Simulation summary

the elementary step Ir(CH2CHCH2)3* + H* → Ir(CH2CHCH2)2* + CH3CHCH2* on Ir(111) was studied in rev-vdW-DF2 (remark: this method puts whole depositions too far uphill), where its ΔE_r (each adsorbed species calculated separately) equals -2.79 eV.